Calculated properties

We ran GGA-PBEsol on a S_{Br} center in BrO4Y3 [Cmcm] (1 out of 4) and found that its calculated widest gap near the Fermi level is 3.758 eV and its calculated gap between filled and empty levels is 0.308 eV.

We ran PBEsol+DMFT on alpha-O4TeV [P21/c] and found that its largest lasting moment of a d shell in the paramagnet is 0.993 μB and its largest instantaneous moment of a d shell is 1.569 μB.

We ran r2SCAN+D3(BJ) on a neutral S vacancy (site 1 of 2) in Hf4S2Se5Te [P3m1] (48-atom cell) and found that its mean outward shift of the defect site's first shell of neighbours is 0.023 Å and its largest shift of a host atom is 0.046 Å.

We ran N12 on a Nb_{Ta}^× center (next to 12 Co and 4 Ta) in Co8NbTa3 [P-4m2] (supercell size: 24 atoms, reference: pure elements) (remark: doubtful: it includes the strain energy of another functional's geometry) and found that its formation energy is 0.2 eV.